DFT results

PtAg [P4/mmm] by LDA → calculated band-gap energy 0.00 eV
Li2Pt [P6/mmm], on the lattice of Li2Zn by GGA-PBEsol → calculated band-gap energy 0.00 eV
Ru₃CoSi₈ [Pmmm, orthorhombic], in the CoNi₃Si₈ lattice by GGA-PBE → density of states within about 0.4 eV of the Fermi energy 0.436 states/eV per atom
InGaAl2N4 [P-6m2], at 4 GPa by PBE+D3(BJ)-ATM → electron effective mass m* 0.18 m_0